First-principles data

DFT-PBEsol gives CoCu₂ [P2/m] an incompressibility of 186 GPa. DFT-HSE06 predicts that a neutral interstitial H atom in Ta₅Pd [P4/mmm] (24-atom host supercell, chemical potentials taken from the elemental phases) (remark: doubtful: it includes the strain energy of another functional's geometry) has a defect formation energy of -0.5 eV. DFT-HSE06 predicts that a neutral Al vacancy in Y3CuGa2Al3 [P31m] (27-atom cell) has a density of states N(E) averaged over approximately EF ± 0.4 eV of 0.301 states/eV per atom. DFT-HSE06 predicts that a neutral interstitial O atom in Ba₂Mg₃Zn [R3̄m] (24-atom simulation cell) has a density of states N(E) averaged over approximately EF ± 0.4 eV of 0.702 states/eV per atom. DFT-r2SCAN predicts that the (110) surface of FeCoNi [P4/mmm] (5.2 Å film) has a specific surface energy of 2.4 J/m^2. r2SCAN+rVV10 gives Pd at the Ge position in L12 Ni₃Ge [Pm3̄m] (1 out of 8) a ΔE_sub of 2.0 eV. MS0 gives Sc₄BiTe₂Se [I4/mmm] (remark: doubtful: it includes the strain energy of another functional's geometry) a mixing energy relative to Sc₄BiTe₃ and Sc₄BiSe₃ in the I4/mmm structure of 16.60 meV atom⁻¹. DFT-HSE06 predicts that Ni₂Mn₃O₈ [C2/m] has a calculated widest gap in the density of states around EF of 2.995 eV, a calculated electronic gap between occupied and empty levels of 2.995 eV and a largest on-site spin moment of 2.720 μ_B. DFT-r2SCAN gives Rb₄IrO₄ (010) [C2/m] (6.5-Å-thick slab) an E_vac − E_VBM of 1.5 eV. DFT (LDA) gives Hg2SiS4 [I-42m] (remark: doubtful: it includes the strain energy of another functional's geometry) an E_f of -0.5 eV per atom. OFR2 gives Li2CuAgO4 [Pmm2] (remark: doubtful: the cell and its end members may not have kept one structure) a mixing energy relative to Cu₃AgO₄ and Li₃AgO₄ in the Pmmm structure of -51.25 meV atom⁻¹. SCAN+rVV10 predicts that Cd substituting for Na in Na2MgH4Se2O10 [P-1] (1 in 4) has a calculated widest gap in the density of states around EF of 1.620 eV and a calculated electronic gap between occupied and empty levels of 1.040 eV. BLYP predicts that a neutral native Sb interstitial in TlSbO₃ [R3̄] (30-atom host supercell, chemical potentials taken from the elemental phases) (remark: doubtful: it includes the strain energy of another functional's geometry) has a defect formation energy of 2.5 eV. DFT-PBEsol gives BaIr (112̄0) [P6₃/mmc] (10.9-Å-thick slab) a specific surface energy of 0.8 J/m^2. DFT-HSE06 predicts that the (110) surface of Sr2Sn3O8 [C2/m] (5.6 Å film) has an E_vac − E_VBM of 6.3 eV. AM05 predicts that Sr4CrMoO8 [Cmmm] has a net spin moment of 0.1 μB per atom. DFT-HSE06 predicts that vanadium at the Sc position (site 3 of 3) in Sc₅O₂ [P1̄] (1 out of 20) has a ΔE_sub of 1.2 eV. vdW-DF3-opt2 predicts that a neutral Ag vacancy (site 2 of 5) in Ag₅Al₇ [Pm] (24-atom simulation cell) has a density of states N(E) averaged over approximately EF ± 0.4 eV of 0.335 states/eV per atom. DFT-PBEsol predicts that Zr₄Al (110) [I4/m] (5.0-Å-thick slab) has a specific surface energy of 2.0 J/m^2. DFT-PBEsol predicts that W₂Ru₃Pt [P1] has a density of states N(E) averaged over approximately EF ± 0.4 eV of 0.941 states/eV per atom. DFT-r2SCAN predicts that InAu₂Sb (112̄0) [R3̄m] (10.4-Å-thick slab) (remark: doubtful: the cell's symmetry or starting geometry may have kept it from a lower structure) has a work function φ of 4.5 eV. DFT-PBEsol predicts that LaAlOSe2 [C2/m] has an E_f of -2.1 eV per atom. HISS predicts that Ag₅Cu [Amm2] has a density of states N(E) averaged over approximately EF ± 0.4 eV of 0.237 states/eV per atom. r2SCAN+D4 predicts that a neutral Li interstitial in AgCuAsO4 [I-4] (28-atom cell) has a net spin magnetization integrated over the cell of 3 μ_B and a largest on-site spin moment of 0.510 μ_B. rVV10 predicts that FeNb₂Te₃S₃ [Cm] has an average volume per atom of 24 Å^3/atom. DFT-HSE06 gives Zr₂TiO₆ (100) [P4₂/mnm] (4.8-Å-thick slab) a calculated minimum direct band gap of 5.449 eV. PET-OMat-S (machine-learned potential) gives Sc₄SnBiN₂ [P6̄m2] a wavenumber of the lowest-lying optical phonon at the Brillouin zone centre (negative if imaginary) of 49.32 cm^-1. vdW-DF2 gives a neutral interstitial H atom in IrSn₄ [C2/m] (Ir-rich case, periodic cell with 30 atoms) (remark: doubtful: it includes the strain energy of another functional's geometry) a defect formation energy of 1.1 eV. rSCAN gives GeSc₂Te₄ (100) [I4̄m2] (5.8-Å-thick slab) an E_vac − E_CBM of 4.2 eV. PET-OMAD-S (machine-learned potential) predicts that Ti₃AgTe₆ [R3̄] has a wavenumber of the lowest-lying optical phonon at the Brillouin zone centre (negative if imaginary) of 54.78 cm^-1. N12 gives LiC₂HO₂ (010) [P1̄] (4.7-Å-thick slab) an E_vac − E_VBM of 6.1 eV. DFT-PBEsol gives RuOs₂Pd₄ [C2/m] a density of states N(E) averaged over approximately EF ± 0.4 eV of 1.038 states/eV per atom, an arithmetic mean of the Voigt and Reuss shear moduli of 132.0 GPa, a VRH Young's modulus of 340.4 GPa, a largest normal-mode wavenumber at the simulation cell's Brillouin-zone center of 234.4 cm^-1, a mixing energy relative to Os₃Pd₄ and Ru₃Pd₄ in the C2/m structure of -3.395 meV atom⁻¹ and a Hill-averaged Poisson ratio of 0.289.